Q: What does r²SCAN0 give for In2GaAlSbP3 (Pm) (remark: doubtful: it includes the strain energy of another functional's geometry)?
A: The Ga3AlSbP3–In3AlSbP3 mixing energy (Pm endmembers as reference) is -23.40 meV per atom.